PW6B95-D3(BJ)//ωB97X-D3(BJ) gives PtF6 + SiCl4 → PtClF5 + SiCl3F (gas-phase ligand exchange) (remark: not checked against measurements; DFT didn't confirm the whole path; strong spin-orbit coupling is left out) a ΔHTS (T = 298 K, triplet, step 2/2, rel. to separated reactants) of -48.5 kJ/mol. PW6B95-D3(BJ)//ωB97X-D3(BJ) predicts that the reaction Sc(N(CH3)2)3(g) + Si2H6(g) → Sc(N(CH3)2)2(SiH3)(g) + SiH3N(CH3)2(g) (remark: not checked against measurements) has an enthalpy change at 298 K from the separated reactants to the singlet activated complex of step 2 of 2 of -21.0 kJ/mol. r2SCAN-D4//ωB97X-D3(BJ) predicts that the gas-phase ligand exchange Co(acac)2 + SiH2I2 → Co(acac)I + SiH2IOC(CH3)(CHC(CH3)(O)) (acac: acetylacetonate) (remark: not checked against measurements) has an enthalpy of TS 1 of 2 at 298 K relative to the separated reactants, quartet surface of 6.9 kJ/mol. r2SCAN-D4//ωB97X-D3(BJ) gives the gas-phase ligand exchange Pt(CH2CHCH2)2 + Si2H6 → PtH(CH2CHCH2) + CH2CHCH2SiH2SiH3 (remark: not checked against measurements; a lower saddle may exist) an enthalpy change at 298 K from the separated reactants to the singlet activated complex of step 2 of 2 of 49.6 kJ/mol. PBE0-D3(BJ)//ωB97X-D3(BJ) predicts that the metathesis reaction Nb(CH3O)5(g) + SiH3N(CH3)2(g) → Nb(N(CH3)2)(CH3O)4(g) + SiH3OCH3(g) (remark: not checked against measurements) has an enthalpy change at 298 K from the separated reactants to the singlet activated complex of step 2 of 2 of -4.0 kJ/mol. PW6B95-D3(BJ)//ωB97X-D3(BJ) predicts that the gas-phase reaction Si(OCH3)3(CH2CH2CH3) + cyclo[NHSiH2NHSiH2] → Si(OCH3)2(CH2CH2CH3)(NHSiH2NHSiH2OCH3) (second reactant: a molecular model of a silazane ring of two Si; surface modeled: silicon nitride) (remark: not checked against measurements; a structure keeps a stray imaginary mode; a lower saddle may exist) has an enthalpy change at 298 K from the separated reactants to the singlet activated complex of step 2 of 2 of 6.3 kJ/mol. PW6B95-D3(BJ)//ωB97X-D3(BJ) predicts that the gas-phase oxidative addition Mo(C6H6)(CO)2 + HCl → MoH(C6H6)Cl(CO)2 (remark: the same calculation in ωB97M-V missed its lab check on activation energies; part of the path wasn't followed, so the barrier may be higher) has a H(TS) − ΣH(isolated reactants) at 298 K for the singlet path of -59.2 kJ/mol. PW6B95-D3(BJ)//ωB97X-D3(BJ) gives the gas-phase reaction Hf(CH3)2Cp2 + SiCl(OSiH3)3 → Hf(CH3)2CpCl + Si(OSiH3)3(cyclo[CHCHCHCHCH]) (second reactant: a molecular model of a chloride; surface modeled: silica) (remark: not checked against measurements) an enthalpy change at 298 K from the separated reactants to the singlet activated complex of step 1 of 2 of 140.2 kJ/mol. r2SCAN-D4//ωB97X-D3(BJ) predicts that Hf(CH3O)4 + SiH2Cl2 → Hf(CH3O)3Cl + SiH2ClOCH3 (gas-phase ligand exchange) (remark: not checked against measurements) has an enthalpy change at 298 K from the separated reactants to the singlet activated complex of step 2 of 2 of -29.6 kJ/mol. PW6B95-D3(BJ)//ωB97X-D3(BJ) predicts that the gas-phase oxidative addition Rh(EtCp) + CH4 → RhH(EtCp)(CH3) (remark: the same calculation in ωB97M-V missed its lab check on activation energies) has an enthalpy change at 298 K from the separated reactants to the singlet activated complex of step 2 of 2 of 7.3 kJ/mol. PBE0-D3(BJ)//ωB97X-D3(BJ) predicts that the protonolysis reaction Pt(CH3O)F5(g) + CH3OH(g) → Pt(CH3O)2F4(g) + HF(g) (remark: the same calculation in ωB97M-V missed its lab check on activation energies; a species has a lower, rearranged form; one step's saddle wasn't found in DFT; strong spin-orbit coupling is left out) has a ΔHTS (T = 298 K, triplet, step 2/2, rel. to separated reactants) of 10.2 kJ/mol. PW6B95-D3(BJ)//ωB97X-D3(BJ) predicts that InF3 + SiCl4 → InClF2 + SiCl3F (gas-phase ligand exchange) (remark: not checked against measurements; part of the path wasn't followed, so the barrier may be higher) has a H(TS) − ΣH(isolated reactants) at 298 K for the singlet path of -25.7 kJ/mol. ωB97M-V//ωB97X-D3(BJ) predicts that the gas-phase reaction of RuCl4 with N2H4 giving the oxidative-addition product Ru(NH2)2Cl4 (remark: this method missed its lab check on activation energies; a ground state's spin is unsure; spin-contaminated) has a ΔHTS (T = 298 K, triplet, step 2/2, rel. to separated reactants) of 59.3 kJ/mol. r2SCAN-D4//ωB97X-D3(BJ) predicts that the gas-phase reaction Ir(hfac)(CO)2 + N2H4 → Ir(NH2NH)(CO)2 + Hhfac (Hhfac: hexafluoroacetylacetone (enol), hfac: hexafluoroacetylacetonate) (remark: the same calculation in ωB97M-V missed its lab check on activation energies) has an enthalpy change at 298 K from the separated reactants to the singlet activated complex of step 2 of 2 of 14.1 kJ/mol. ωB97M-V//ωB97X-D3(BJ) predicts that the gas-phase oxidative addition NbCp(CO)3 + SiH2Cl2 → NbH(SiHCl2)Cp(CO)3 (remark: this method missed its lab check on activation energies) has an enthalpy change at 298 K from the separated reactants to the singlet activated complex of step 2 of 2 of -98.9 kJ/mol. PW6B95-D3(BJ)//ωB97X-D3(BJ) (ωB97X-V for some structures) predicts that the gas-phase insertion reaction of GeH2 with WF6 giving W(GeH2F)F5 (remark: the same calculation in ωB97M-V missed its lab check on activation energies) has an enthalpy change at 298 K from the separated reactants to the singlet activated complex of step 2 of 2 of -60.4 kJ/mol. PBE0-D3(BJ)//ωB97X-D3(BJ) gives the protonolysis reaction PtF6(g) + CH3OH(g) → Pt(CH3O)F5(g) + HF(g) (remark: the same calculation in ωB97M-V missed its lab check on activation energies; strong spin-orbit coupling is left out) a ΔHTS (T = 298 K, triplet, step 2/2, rel. to separated reactants) of -28.7 kJ/mol. PBE0-D3(BJ)//ωB97X-D3(BJ) predicts that the gas-phase reaction Ru(C2H5)Cp(CO)2 + SiH3OH → Ru(OSiH3)Cp(CO)2 + C2H6 (second reactant: a molecular model of a lone silanol, in its smallest model; surface modeled: silica) (remark: not checked against measurements) has an enthalpy change at 298 K from the separated reactants to the singlet activated complex of step 2 of 2 of 72.1 kJ/mol. ωB97M-V//ωB97X-D3(BJ) gives the gas-phase formation of Zr(SiCl3)F3 and HF from ZrF4 and SiHCl3 by silylation (remark: not checked against measurements; DFT didn't confirm the whole path) an enthalpy change at 298 K from the separated reactants to the singlet activated complex of step 1 of 2 of 160.4 kJ/mol. PBE0-D3(BJ)//ωB97X-D3(BJ) gives the gas-phase ligand exchange Co(acac)2 + BCl3 → Co(acac)Cl + BCl2OC(CH3)(CHC(CH3)(O)) (acac: acetylacetonate) (remark: not checked against measurements) an enthalpy of TS 1 of 2 at 298 K relative to the separated reactants, quartet surface of -24.6 kJ/mol. ωB97M-V//ωB97X-D3(BJ) gives the gas-phase ligand exchange ZrF4 + BCl3 → ZrClF3 + BCl2F (remark: not checked against measurements) an enthalpy change at 298 K from the separated reactants to the singlet activated complex of step 1 of 2 of -12.7 kJ/mol. r2SCAN-D4//ωB97X-D3(BJ) predicts that the gas-phase ligand exchange Sc(MeCp)3 + AlCl3 → Sc(MeCp)2Cl + Al(MeCp)Cl2 (remark: not checked against measurements) has an enthalpy change at 298 K from the separated reactants to the singlet activated complex of step 1 of 2 of -91.7 kJ/mol. r2SCAN-D4//ωB97X-D3(BJ) gives the gas-phase reaction of Mo(CO)5 with HBr giving the oxidative-addition product MoHBr(CO)5 (remark: the same calculation in ωB97M-V missed its lab check on activation energies; part of the path wasn't followed, so the barrier may be higher) an enthalpy change at 298 K from the separated reactants to the singlet activated complex of step 2 of 2 of -40.7 kJ/mol. PBE0-D3(BJ)//ωB97X-D3(BJ) predicts that the gas-phase protolysis Pt(MeCp)(CH3)2Cl + HCl → Pt(MeCp)(CH3)Cl2 + CH4 (remark: the same calculation in ωB97M-V missed its lab check on activation energies) has an enthalpy change at 298 K from the separated reactants to the singlet activated complex of step 1 of 2 of 111.0 kJ/mol. ωB97M-V//ωB97X-D3(BJ) predicts that PtHCl(CO)2 + SiH4 → PtH2(CO)2 + SiH3Cl (gas-phase ligand exchange) (remark: not checked against measurements) has an enthalpy change at 298 K from the separated reactants to the singlet activated complex of step 2 of 2 of 67.2 kJ/mol. r2SCAN-D4//ωB97X-D3(BJ) gives the gas-phase protolysis PtH(CH3)(cod) + H2 → PtH2(cod) + CH4 (cod: 1,5-cyclooctadiene) (remark: the same calculation in ωB97M-V missed its lab check on activation energies) an enthalpy change at 298 K from the separated reactants to the singlet activated complex of step 1 of 2 of 73.8 kJ/mol. PW6B95-D3(BJ)//ωB97X-D3(BJ) gives Ti(CH3)Cl3 + Al(C2H5)3 → Ti(C2H5)Cl3 + Al(C2H5)2(CH3) (gas-phase ligand exchange) (remark: not checked against measurements) an enthalpy change at 298 K from the separated reactants to the singlet activated complex of step 2 of 2 of -7.5 kJ/mol. PW6B95-D3(BJ)//ωB97X-D3(BJ) predicts that the gas-phase ligand exchange Rh(Me-amd)(CO)2 + Al(CH3)3 → Rh(CH3)(CO)2 + Al(Me-amd)(CH3)2 (Me-amd: N,N'-dimethylacetamidinate) (remark: not checked against measurements; one step's saddle wasn't found in DFT) has an enthalpy change at 298 K from the separated reactants to the singlet activated complex of step 1 of 2 of -53.1 kJ/mol. CCSD(T)//ωB97X-D3(BJ) predicts that MoO2I2 + BCl3 → MoO2ClI + BCl2I (gas-phase ligand exchange) (remark: not checked against measurements; a lower saddle may exist; its basis overbinds saddles with such heavy atoms, so the barrier is probably too low) has an enthalpy change at 298 K from the separated reactants to the singlet activated complex of step 1 of 2 of 34.3 kJ/mol. CCSD(T)//ωB97X-D3(BJ) predicts that the gas-phase insertion reaction of GeH2 with AlF3 giving Al(GeH2F)F2 (remark: the same calculation in ωB97M-V missed its lab check on activation energies; its basis overbinds saddles with such heavy atoms, so the barrier is probably too low) has an enthalpy change at 298 K from the separated reactants to the singlet activated complex of step 2 of 2 of -43.5 kJ/mol. CCSD(T)//ωB97X-D3(BJ) predicts that the gas-phase formation of Pt(SiCl3)Cl(CO)2 and HCl from PtCl2(CO)2 and SiHCl3 by silylation (remark: not checked against measurements; a lower saddle may exist; its basis overbinds saddles with such heavy atoms, so the barrier is probably too low) has an enthalpy change at 298 K from the separated reactants to the singlet activated complex of step 2 of 2 of 95.9 kJ/mol. ωB97M-V//ωB97X-D3(BJ) gives the gas-phase oxidative addition Ru(CH2CHCH2)2 + Si2H6 → Ru(CH2CHCH2)2(SiH3)2 (remark: this method missed its lab check on activation energies) an enthalpy change at 298 K from the separated reactants to the singlet activated complex of step 2 of 2 of -131.0 kJ/mol.